* RbSnS3 (space group P-1): DD-r²SCANH with spin-orbit coupling minimum direct energy gap less the fundamental gap with the dielectric-dependent hybrid DD-r²SCANH 0.27 eV
* o-zirconium(IV) nitride: DD-r²SCANH with spin-orbit coupling minimum direct energy gap less the fundamental gap with the dielectric-dependent hybrid DD-r²SCANH 0.04 eV
* GeMgRb$_2$Te$_4$ (space group I-42m, no. 121): DD-r²SCANH with spin-orbit coupling minimum direct energy gap less the fundamental gap with the dielectric-dependent hybrid DD-r²SCANH 0.37 eV
* InAl2P3 (space group Imm2): DD-r²SCANH with spin-orbit coupling minimum direct energy gap less the fundamental gap with the dielectric-dependent hybrid DD-r²SCANH 0.13 eV
* K$_2$O$_6$TeZr (space group Fm-3m, no. 225): DD-r²SCANH with spin-orbit coupling minimum direct energy gap less the fundamental gap with the dielectric-dependent hybrid DD-r²SCANH 0.04 eV
* CuMgVO4 (space group Cmcm): DD-r²SCANH with spin-orbit coupling minimum direct energy gap less the fundamental gap with the dielectric-dependent hybrid DD-r²SCANH 0.19 eV
* La$_4$O$_4$Se$_3$ (space group Amm2, no. 38): DD-r²SCANH with spin-orbit coupling minimum direct energy gap less the fundamental gap with the dielectric-dependent hybrid DD-r²SCANH 0.01 eV
* B$_2$GaO$_6$Sc (space group R-3, no. 148): DD-r²SCANH with spin-orbit coupling minimum direct energy gap less the fundamental gap with the dielectric-dependent hybrid DD-r²SCANH 0.17 eV
* neodymium oxysulfide (Nd$_2$O$_2$S) (space group P-3m1, no. 164): DD-r²SCANH (remark: 4f levels left out) minimum direct energy gap less the fundamental gap with the dielectric-dependent hybrid DD-r²SCANH 0.57 eV
* bismuth selenite (Bi$_2$(SeO$_3$)$_3$) (space group P2$_1$/c, no. 14): DD-r²SCANH with spin-orbit coupling minimum direct energy gap less the fundamental gap with the dielectric-dependent hybrid DD-r²SCANH 0.02 eV
* Bi(HSeO3)(SeO3) (space group Cc, no. 9): DD-r²SCANH with spin-orbit coupling minimum direct energy gap less the fundamental gap with the dielectric-dependent hybrid DD-r²SCANH 0.19 eV
* indium gallium sulfide InGaS$_3$ (space group P6$_1$, no. 169): DD-r²SCANH with spin-orbit coupling minimum direct energy gap less the fundamental gap with the dielectric-dependent hybrid DD-r²SCANH 0.02 eV
* In$_3$S$_6$Sb (space group P2$_1$/m, no. 11): DD-r²SCANH with spin-orbit coupling minimum direct energy gap less the fundamental gap with the dielectric-dependent hybrid DD-r²SCANH 0.14 eV
* barium phosphide Ba$_3$P$_4$ (space group Fdd2, no. 43): DD-r²SCANH with spin-orbit coupling minimum direct energy gap less the fundamental gap with the dielectric-dependent hybrid DD-r²SCANH 0.00 eV
* CuAu-I Ga$_{0.5}$Al$_{0.5}$As: DD-r²SCANH with spin-orbit coupling minimum direct energy gap less the fundamental gap with the dielectric-dependent hybrid DD-r²SCANH 0.09 eV
* AsCdGaS (space group Pmn2$_1$, no. 31): DD-r²SCANH with spin-orbit coupling minimum direct energy gap less the fundamental gap with the dielectric-dependent hybrid DD-r²SCANH 0.00 eV
* Li2CaGeO4 (space group I-42m): DD-r²SCANH with spin-orbit coupling minimum direct energy gap less the fundamental gap with the dielectric-dependent hybrid DD-r²SCANH 0.02 eV
* magnesium cadmium oxide MgCd$_2$O$_3$ (space group Cmc2$_1$, no. 36): DD-r²SCANH with spin-orbit coupling minimum direct energy gap less the fundamental gap with the dielectric-dependent hybrid DD-r²SCANH 0.00 eV
* γ-Ba$_4$O$_9$Ta$_2$ (space group P6$_3$/m, no. 176): DD-r²SCANH with spin-orbit coupling minimum direct energy gap less the fundamental gap with the dielectric-dependent hybrid DD-r²SCANH 0.04 eV
* zirconium trisulfide (ZrS$_3$) (space group P2$_1$/m, no. 11): DD-r²SCANH with spin-orbit coupling minimum direct energy gap less the fundamental gap with the dielectric-dependent hybrid DD-r²SCANH 0.09 eV
* NiAs-type magnesium selenide: DD-r²SCANH with spin-orbit coupling minimum direct energy gap less the fundamental gap with the dielectric-dependent hybrid DD-r²SCANH 0.17 eV
* Ruddlesden–Popper Ba$_3$O$_7$Zr$_2$: DD-r²SCANH with spin-orbit coupling minimum direct energy gap less the fundamental gap with the dielectric-dependent hybrid DD-r²SCANH 0.14 eV
* yttrium hafnium oxide Y$_2$HfO$_5$ (space group Pnma, no. 62): DD-r²SCANH with spin-orbit coupling minimum direct energy gap less the fundamental gap with the dielectric-dependent hybrid DD-r²SCANH 0.00 eV
* potassium sodium arsenide K$_2$NaAs (space group P6$_3$/mmc, no. 194): DD-r²SCANH with spin-orbit coupling minimum direct energy gap less the fundamental gap with the dielectric-dependent hybrid DD-r²SCANH 0.00 eV